Simulation summary

DFT (r2SCAN) predicts that rhombohedral alumina (Al2O3) (R-3c) (corundum prototype, shear system (01-12)[01-1-1], all other strains free to relax) has an interatomic distance of the most elongated Al-O neighbor pair at 0% applied shear strain of 1.855 Å, an interatomic distance of the most elongated Al-O neighbor pair at 1.4% applied shear strain of 1.862 Å, an interatomic distance of the most elongated Al-O neighbor pair at 3.5% applied shear strain of 1.870 Å, an interatomic distance of the most elongated Al-O neighbor pair at 7% applied shear strain of 1.886 Å, an interatomic distance of the most elongated Al-O neighbor pair at 10.5% applied shear strain of 1.902 Å and an interatomic distance of the most elongated Al-O neighbor pair at 14% applied shear strain of 1.918 Å.